[r²SCAN] η-Zn2Mg: vibrational contribution to the free energy at 50 K = 29 meV/atom, vibrational contribution to the free energy at 100 K = 25 meV/atom, vibrational contribution to the free energy at 200 K = 5 meV/atom, vibrational contribution to the free energy at 298 K = -25 meV/atom, vibrational contribution to the free energy at 600 K = -162 meV/atom, vibrational contribution to the free energy at 1000 K = -403 meV/atom
[r2SCAN+U] HfVSi2O7 in C2: vibrational contribution to the free energy at 50 K = 87 meV/atom, vibrational contribution to the free energy at 100 K = 86 meV/atom, vibrational contribution to the free energy at 200 K = 78 meV/atom, vibrational contribution to the free energy at 298 K = 65 meV/atom, vibrational contribution to the free energy at 600 K = -8 meV/atom, vibrational contribution to the free energy at 1000 K = -157 meV/atom
[r2SCAN+U] MnSiF6 in R-3: vibrational contribution to the free energy at 50 K = 67 meV/atom, vibrational contribution to the free energy at 100 K = 65 meV/atom, vibrational contribution to the free energy at 200 K = 55 meV/atom, vibrational contribution to the free energy at 298 K = 38 meV/atom, vibrational contribution to the free energy at 600 K = -51 meV/atom, vibrational contribution to the free energy at 1000 K = -224 meV/atom
[r2SCAN+rVV10] Hf2TeS6 in C2/m: vibrational contribution to the free energy at 50 K = 36 meV/atom, vibrational contribution to the free energy at 100 K = 32 meV/atom, vibrational contribution to the free energy at 200 K = 14 meV/atom, vibrational contribution to the free energy at 298 K = -14 meV/atom, vibrational contribution to the free energy at 600 K = -142 meV/atom, vibrational contribution to the free energy at 1000 K = -371 meV/atom